When an isolated sheet of Pt3S2Se8Ta2 (C2/m, #12) (1 layer) is calculated with r²SCAN+D3(BJ), the mean nearest-neighbour distance is 2.485 Å, the height difference Δz between the highest and lowest atoms is 3.482 Å, the unit-cell parameter a is 3.579 Å and the lattice parameter b is 31.12 Å.

We ran HISS+SOC on InGa3Al2N6 (C2) (remark: doubtful) and found that its hole effective mass (harmonic mean over directions) is 0.588 mₑ.

We ran DFT-PBEsol on the (110) face of C2Ge2Si3Sn (Fmm2, #42) (4.9 Å film) and found that its ionization potential is 4.75 eV.

When Rh4CoNi5 (C2/m) is calculated with AM05, the total magnetic moment per atom is 0.59 μB per atom.